{"formula": "(10-10)-oriented AuGdIn surface", "sg": "P-62m, No. 189", "case": "terminated by Gd over Au", "xc": "r²SCAN", "moment within spheres of topmost atoms (Gd) [μB]": 7.16}